Calculated properties

We ran DFT-PBE on MoZr2N3 (space group P-3m1, #164) and found that its DOS within ~0.2 eV of EF is 0.494 states/eV per atom.
When D022 NbAl3 (space group I4/mmm) is calculated with DFT-PBE, the DOS within ~0.2 eV of EF is 0.137 states/eV per atom, the ħω_p (directional average) is 1.619 eV, the ωp (basal plane) is 1.568 eV, the unscreened plasma frequency along c is 1.715 eV, the bulk resistivity × MFP, directional mean is 70.72 10⁻¹⁶ Ω m² and the ρλ figure of merit for basal-plane transport is 78.25 10⁻¹⁶ Ω m².